hexagonal zirconium vanadium silicide (ZrVSi) (P-62m, no. 189) | optB86b-vdW+SOC | net magnetization: 0.21 μB per atom
orthorhombic intermetallic Au5Co (Cmmm, no. 65), on the lattice of Ir5Co | r²SCAN | net magnetization: 0.30 μB per atom
monoclinic magnesium cobalt copper oxide (Mg2CoCu3O6) (Pm, no. 6), spins parallel | LDA | net magnetization: 0.03 μB per atom
rhombohedral zinc vanadium oxide (ZnV2O4) (R3m, no. 160), spins alternating (11-20) planes | HSE | net magnetization: 0.00 μB per atom
hexagonal nickel molybdenum oxide (Ni2Mo3O8) (P63mc, no. 186) | r²SCAN (remark: doubtful: this method may have relaxed the cell to another structure than the given one) | net magnetization: 0.31 μB per atom
Na2UF6 (P321) | GAM | net magnetization: 0.22 μB per atom
trigonal intermetallic Cu5Co7 (P3m1, no. 156) | r²SCAN | net magnetization: 1.05 μB per atom
trigonal intermetallic Ta3Co7RuAl (P3m1, no. 156) | HSEsol | net magnetization: 1.19 μB per atom